Simulation summary

r²SCAN predicts that a (100)-oriented surface of K2Ti4O9 (C2/m) has a valence band maximum below the vacuum level of 4.40 eV.